Calculated properties

Task: estimate the Boltzmann equation in r2SCAN+rVV10 result for tetragonal Bi2 Si1 Zn1 (I4̄2d, no. 122).
Answer: fraction of the phonon thermal conductivity carried by interband tunneling at room temperature (r2SCAN BTE) 0.92 % and r2SCAN BTE mode-averaged phonon linewidth normalized by frequency at room temperature 0.62 %

Q: What does phonons at Γ and the response to a field (r2SCAN) give for CuBS2 (I-42d)?
A: The total (electronic + ionic) dielectric constant passed to AMSET is 9.1 and the effective polar phonon energy is 66 meV.